Simulation summary

## Σ11 (554)/(-1-18)[1-10] asymmetric tilt grain boundary in bcc W
PBEsol + Landauer transport results
remark: the same calculation in r2SCAN missed its lab check
specific resistance: 1.71 fΩ m²
mean electron reflection probability (incident from the (554) grain): 61.1 %
mean electron reflection probability (incident from the (-1-18) grain): 62.4 %
Landauer conductance per area: 0.3607 ×10¹⁵ S/m²

## the Al-terminated θ-CuAl2(110) / 11 atomic planes of Ta-terminated rock-salt TaN(111) / Al-terminated θ-CuAl2(110) junction, listed from the bottom up, matched at 3:7:3 surface cells, strained by up to 2.1%, each crystal's close-packed rows turned from the last one's by 17° then 17°
PBEsol + Landauer transport results
remark: the same calculation in r2SCAN missed its lab check on sharp joins of pure metals; an idealized interface; may not be converged; a lower structure may exist
specific resistance: 5.09 fΩ m²
mean electron reflection probability: 82.3 %
Landauer conductance per area: 0.1618 ×10¹⁵ S/m²

## the bcc Mo(110) / about 10 Å of melt-quenched Ti2ON / bcc Mo(110) junction, mean of 3 small samples, listed from the bottom up, close-packed rows parallel
r²SCAN + Landauer transport results
remark: this method missed its lab check on sharp joins of pure metals; a learned potential made the glass
specific resistance: 4.58 fΩ m²

## asymmetric 52.2° grain boundary (3 -4 0)/(2 -11 10) (Σ75) in CsCl-type IrAl
r²SCAN + Landauer transport results
remark: this method missed its lab check on pure metals' clean boundaries; a form of nearly equal energy has another resistance; may not be converged
specific resistance: 9.71 fΩ m²
mean electron reflection probability (incident from the (3 -4 0) grain): 74.9 %
mean electron reflection probability (incident from the (2 -11 10) grain): 75.1 %
Landauer conductance per area: 0.07721 ×10¹⁵ S/m²

## Σ21 (111) twist grain boundary in fcc Cu
r²SCAN + Landauer transport results
remark: this method missed its lab check
specific resistance: 0.101 fΩ m²
mean electron reflection probability: 10.1 %
Landauer conductance per area: 1.002 ×10¹⁵ S/m²

## S at 7 atoms per nm² sandwiched between hcp Ru(0001) leads, bottom-up layer sequence, 0° between close-packed rows
r²SCAN + Landauer transport results
remark: this method missed its lab check on sharp joins of pure metals; an idealized interface; a lower structure may exist
specific resistance: 0.772 fΩ m²
mean electron reflection probability: 56.7 %
Landauer conductance per area: 0.7347 ×10¹⁵ S/m²

## the Σ73 (1 1 12)[1-10] symmetric tilt grain boundary in bcc Ta
LAK + Landauer transport results
remark: the same calculation in r2SCAN missed its lab check
specific resistance: 0.568 fΩ m²
mean electron reflection probability: 49.0 %
Landauer conductance per area: 0.8623 ×10¹⁵ S/m²

## Σ49 (853)[-111] symmetric tilt grain boundary in fcc Ir
LAK + Landauer transport results
remark: the same calculation in r2SCAN missed its lab check
specific resistance: 0.736 fΩ m²
mean electron reflection probability: 59.1 %
Landauer conductance per area: 0.8041 ×10¹⁵ S/m²